DFT results

Experimentally, unstrained V (Im-3m) has a resistivity of 19.9 μΩ cm (293 K) and an electron–phonon coupling constant of 0.6 (empirical, from tunnelling or Tc measurements). Experimentally, unstrained V (bcc, Im-3m) has a resistivity of 20 μΩ cm (298 K). DFT-PBEsol gives body-centered cubic V (under uniaxial strain of -1.5% in the [111] direction) a basal-plane resistivity due to electron-phonon scattering at room temperature of 24.95 μΩ·cm, a ρph(300 K) along c of 24.89 μΩ·cm, an electron-phonon coupling constant λ of 1.724 and an electron mean free path λ (300 K) of 1.555 nm.
DFT-r2SCAN predicts that CaCuZnAl (R3m) has a basal-plane resistivity due to electron-phonon scattering at room temperature of 9.284 μΩ·cm, a ρph(300 K) along c of 37.22 μΩ·cm, an electron-phonon coupling constant λ of 0.396 and an electron mean free path λ (300 K) of 11.63 nm.
DFT-r2SCAN predicts that Al2W2Ti (P4/mbm, tetragonal) has a basal-plane resistivity due to electron-phonon scattering at room temperature of 63.30 μΩ·cm, a ρph(300 K) along c of 38.59 μΩ·cm, an electron-phonon coupling constant λ of 0.289 and an electron mean free path λ (300 K) of 5.505 nm.
DFT-r2SCAN gives InAuPtCa (R3m, rhombohedral) (same cell size and shape as SrPtAuIn) a basal-plane resistivity due to electron-phonon scattering at room temperature of 21.31 μΩ·cm, a ρph(300 K) along c of 97.78 μΩ·cm, an electron-phonon coupling constant λ of 0.871 and an electron mean free path λ (300 K) of 4.526 nm.